Computed values

With PBE0-D3(BJ)//ωB97X-D3(BJ), we obtain for the reactant complex of the gas-phase ligand exchange Pt(acac)2 + BH3 → PtH(acac) + BH2OC(CH3)(CHC(CH3)(O)) (singlet; acac: acetylacetonate) (remark: not checked against measurements) a relative enthalpy at 298 K (vs. separated reactants) of -67.5 kJ mol⁻¹.
Calculations on the reactant complex of the gas-phase ligand exchange Si(CH3)3(N(CH3)2) + AlCl3 → SiCl(CH3)2(N(CH3)2) + Al(CH3)Cl2 (spin multiplicity 1) with PBE0-D3(BJ)//ωB97X-D3(BJ) (remark: not checked against measurements) yield a relative enthalpy at 298 K (vs. separated reactants) of -169.2 kJ mol⁻¹.
With ωB97M-V//ωB97X-D3(BJ), we obtain for an intermediate of the gas-phase ligand exchange Ga(CH3)3 + AlI3 → Ga(CH3)2I + Al(CH3)I2 (singlet, with both the old and the new bonds) (remark: not checked against measurements) a relative enthalpy at 298 K (vs. separated reactants) of -89.4 kJ mol⁻¹.
Calculations on the gas-phase adduct of AlH(CH3)2 with N2H4 preceding protonolysis to Al(NH2NH)(CH3)2 and H2 (spin multiplicity 1) with PW6B95-D3(BJ)//ωB97X-D3(BJ) (remark: not checked against measurements) yield a relative enthalpy at 298 K (vs. separated reactants) of -107.6 kJ mol⁻¹.
Calculations on the reactant complex (RC) for the ligand-exchange reaction Al(CH3)2Cl + AlI3 → Al(CH3)2I + AlClI2 in the gas phase (spin multiplicity 1) with PBE0-D3(BJ)//ωB97X-D3(BJ) (remark: not checked against measurements) yield a relative enthalpy at 298 K (vs. separated reactants) of -96.1 kJ mol⁻¹.
Calculations on the reactant complex (RC) for the ligand-exchange reaction RhF6 + Al(CH3)2Cl → RhClF5 + Al(CH3)2F in the gas phase (multiplicity = 4) with PW6B95-D3(BJ)//ωB97X-D3(BJ) (remark: not checked against measurements) yield a relative enthalpy at 298 K (vs. separated reactants) of -351.6 kJ mol⁻¹.
Calculations on an intermediate of the gas-phase silylation Pt(CH3)2(cod) + Si2H6 → Pt(SiH3)(CH3)(cod) + SiH3CH3 (singlet, whose only reacting bonds are the old Pt-C and the new Pt-Si; cod: 1,5-cyclooctadiene) with PBE0-D3(BJ)//ωB97X-D3(BJ) (remark: not checked against measurements) yield a relative enthalpy at 298 K (vs. separated reactants) of -36.2 kJ mol⁻¹.
Calculations on the product complex of the gas-phase reaction RuCp2 + Si(OH)(NH2)3 → Ru(OSi(NH2)3)Cp + CpH (singlet; second reactant: a molecular model of a silanol on nitride; surface modeled: silicon nitride) with PBE0-D3(BJ)//ωB97X-D3(BJ) (remark: not checked against measurements) yield a relative enthalpy at 298 K (vs. separated reactants) of 121.0 kJ mol⁻¹.
Calculations on the product complex of the gas-phase abstraction WCl5 + SiCl3 → WCl4 + SiCl4 (triplet) with PW6B95-D3(BJ)//ωB97X-D3(BJ) (remark: not checked against measurements; strong spin-orbit coupling is left out) yield a relative enthalpy at 298 K (vs. separated reactants) of -203.3 kJ mol⁻¹.
With PBE0-D3(BJ)//ωB97X-D3(BJ), we obtain for the product complex of the gas-phase reaction Hf(CH3O)3Cp + SiF(OH)(OSiH3)2 → Hf(OSiF(OSiH3)2)(CH3O)2Cp + CH3OH (singlet; second reactant: a molecular model of a silanol beside a fluoride; surface modeled: silica) (remark: not checked against measurements) a relative enthalpy at 298 K (vs. separated reactants) of -79.3 kJ mol⁻¹.
Calculations on the complex formed between Si(CH3)3(OCH3) and Si(OOH)(OSiH3)3 before they react in the gas phase to yield Si(CH3)3(OOSi(OSiH3)3) and CH3OH (singlet; second reactant: a molecular model of a hydroperoxide; surface modeled: silica) with PBE0-D3(BJ)//ωB97X-D3(BJ) (remark: not checked against measurements) yield a relative enthalpy at 298 K (vs. separated reactants) of -47.7 kJ mol⁻¹.
Calculations on the product complex of the gas-phase ligand exchange ZrF4 + Si2H6 → ZrHF3 + SiH3SiH2F (singlet) with PBE0-D3(BJ)//ωB97X-D3(BJ) (remark: not checked against measurements) yield a relative enthalpy at 298 K (vs. separated reactants) of 66.5 kJ mol⁻¹.